DFT results

Q: What does SG4 give for ordered Zn₀.₂₅Cd₀.₇₅SbP in P1, no. 1?
A: The CdSbP–ZnSbP mixing energy (C2 endmembers as reference) is -0.277 meV/atom.